## Mo(110) with one threefold-site O atom per two top-layer Mo atoms (2×1 periodicity), surface Mo atom (bonded to O and 10 Mo, and to N of the adsorbate; 0.9 Å below the adsorbate-free surface's top heavy atom) beside intact adsorbed HfCp(NMe2)3, surface concentration Γ = 0.89 nm⁻²
RPBE ΔSCF on r²SCAN+rVV10 geometries results
remark: its lab check passed, but had no case like this; at best metastable, as a reacted form is lower
binding energy Eb of the molybdenum 3d5/2 level with respect to the Fermi energy after calibration to one experimental line: 228.08 eV
Mo 3d5/2 relative binding energy (substrate line set to zero): 0.19 eV

## TiAl3-type Ga3Ta, r2SCAN-relaxed structure
r²SCAN + SOC results
mean Fermi velocity vF: 4.79 ×10⁵ m/s

## rhombohedral Sb2Te3 (space group R-3m), interstitial Si
HSE06 results
remark: a further charge may be stable; a lower state may be missing; this method missed its lab check
maximum stable charge state: 2 e
lowest stable charge state: 0.00 e

## Rh(PF3)3 on Si-terminated RhSi(011) in the MnP structure, indexed with b < a < c
optB88-vdW//rev-vdW-DF2 results
remark: the same calculation in rev-vdW-DF2 missed its lab check
formation energy referenced to solid Rh and gas-phase HF, PH3 and H2: -8.38 eV